GGA-PBEsol run on cubic NiSiGe (F-43m, #216) finished: intrinsic resistivity at 300 K = 10.9 uOhm cm
PET-MAD-S 1.6 (machine-learned potential) run on Cd2Cu4S3Se3 (P3m1) finished: average volume per atom = 20.9 A^3/atom
r²SCAN run on FeCo2Ga (Fm-3m), -1.5% uniaxial strain along [111] finished: electronic density of states near the Fermi level (within about 0.2 eV) = 0.377 states/eV per atom, average Fermi velocity = 5.075 10⁵ m/s, electron spin polarization in an energy window around E_F = -2.68 %, maximum atom-resolved spin moment = 2.955 μ_B, E(ε) − E(0) = 2.972 meV/atom, uniaxial stress σ (positive in tension) = -5.828 GPa
vdW-DF-cx run on LaH2I (R-3m) finished: softest optical mode frequency at q = 0 (negative if unstable) = 34.92 cm^-1
HSEsol run on hexagonal TiCuIn (P6_3/mmc, #194) finished: B_0 = 124 GPa
PET-OMAD-S (machine-learned potential) run on AgCu2Al (P-6m2) (remark: without LO-TO splitting) finished: highest optical phonon frequency at Γ = 325 cm^-1
r²SCAN+SOC run on orthorhombic ordered Fe2Sb0.5As0.5 (Imma, #74) finished: electronic density of states near the Fermi level (within about 0.4 eV) = 0.504 states/eV per atom, maximum atom-resolved spin moment = 2.950 μ_B, maximum absolute site-resolved orbital moment m_orb = 0.066 μ_B
r²SCAN run on CdAc2O4 (I4/mmm) (remark: without LO-TO splitting) finished: highest optical phonon frequency at Γ = 656 cm^-1
GGA-PBEsol run on tetragonal TaIr2Cu (I4/mmm, #139) finished: softest optical mode frequency at q = 0 (negative if unstable) = 136.8 cm^-1
HSE run on La2AlInO6 (R-3) finished: computed lowest direct bandgap = 6.064 eV
r²SCAN run on tetragonal TaAg2In (P4mm, #99) finished: average volume per atom = 18.3 A^3/atom
GGA-PBEsol run on trigonal LaMgZn2Al2 (P-3m1, #164) finished: ab-plane ρ × λ = 17.99 10⁻¹⁶ Ω m², ρ × λ parallel to the c axis = 11.97 10⁻¹⁶ Ω m², Poisson's ratio (Hill) = 0.261, longitudinal sound speed in the polycrystalline material = 4.987 km/s, v_t (polycrystal) = 2.835 km/s, Debye temperature (elastic) = 346.1 K
PET-OMAD-S (machine-learned potential) run on trigonal RbLiZnF6 (P312, #149), uniaxial [0001] strain of -1.5% finished: average volume per atom = 15.5 A^3/atom
GGA-PBEsol run on cubic ScNiCuZn (F-43m, #216) finished: B_0 = 127 GPa
GGA-PBEsol run on CuCd2GaSe4 (I-4), -3.6% biaxial strain in the (110) plane, other dimensions held finished: softest optical mode frequency at q = 0 (negative if unstable) = 30.17 cm^-1
r²SCAN+rVV10 run on fluorite-type Al2Cu (Fm-3m) finished: computed bandgap energy = 0.00 eV; vs lab value: Al2Cu (Al2Cu type, I4/mcm): band gap = 0 eV (a metal, no gap)
PET-OMat-S (machine-learned potential) run on tetragonal NbAu4 (I4/m, #87) finished: Hill shear modulus = 32.13 GPa, VRH Young's modulus = 89.90 GPa, C11 = 176.0 GPa, C12 = 128.3 GPa, C13 = 137.5 GPa, C33 = 174.8 GPa
r²SCAN run on trigonal Cr6N (P-31m, #162) finished: crystal density = 7.239 g/cc, nearest-neighbor distance averaged over all atoms = 1.906 Å, lattice parameter along the a axis = 4.502 Å, c = 4.261 Å, average N-site bond length (6 nearest neighbors) = 1.906 Å
r²SCAN run on hexagonal RbAcTe2 (P6_3/mmc, #194), in the CsAcTe2 lattice finished: nearest-neighbor distance averaged over all atoms = 3.504 Å, average Rb-site bond length (6 nearest neighbors) = 3.859 Å
r²SCAN run on orthorhombic CaHN (Pnma, #62) finished: softest optical mode frequency at q = 0 (negative if unstable) = 138.0 cm^-1, mean high-frequency relative permittivity = 4.345, long-wavelength index of refraction (isotropic average) = 2.085
HISS run on hexagonal Ti3Pt2CoAl3 (P-62m, #189) finished: average volume per atom = 14.8 A^3/atom
PET-OMAD-S (machine-learned potential) run on LuIn2Al (P4/mmm) finished: B_0 = 72 GPa
SevenNet-l3i5 (machine-learned potential) run on L12 Pt3Ag, biaxially strained by +2.4% in the (001) plane (remark: without LO-TO splitting) finished: highest optical phonon frequency at Γ = 173 cm^-1
BEEF-vdW run on monoclinic AlInSSe2 (Cc, #9) finished: average volume per atom = 28.2 A^3/atom
GGA-PBEsol run on trigonal Ba3HfSnPbO9 (P3m1, #156), in the Ba3HfTiSnO9 lattice finished: ε(0) = 25.1
HSE run on AlB3PNAs2 (Cm) finished: B_0 = 149 GPa
PET-OMAD-S (machine-learned potential) run on tetragonal BeZn3S4 (I-42m, #121) finished: formation enthalpy = -0.89 eV per atom
SCAN+rVV10 run on Sc3Ru2Au (P4/mmm) finished: electronic density of states near the Fermi level (within about 0.4 eV) = 0.386 states/eV per atom
MS2 run on Heusler TiCo2Ge finished: electronic density of states near the Fermi level (within about 0.2 eV) = 0.217 states/eV per atom, average Fermi velocity = 4.347 10⁵ m/s, electron spin polarization in an energy window around E_F = 100 %, maximum atom-resolved spin moment = 1.117 μ_B
LDA run on tetragonal Sc6PtAuIn4 (I4/mmm, #139) (remark: doubtful: it includes the strain energy of another functional's geometry) finished: formation enthalpy = -0.68 eV per atom
GGA-PBEsol run on stannite Cu2HgGeS4 (I-42m), +1.12% shear strain between [001] and [110] finished: E(ε) − E(0) = 0.295 meV/atom, σ_shear = 0.433 GPa
r²SCAN run on V2WTa2 (R-3m) finished: intrinsic resistivity at 300 K = 19.5 uOhm cm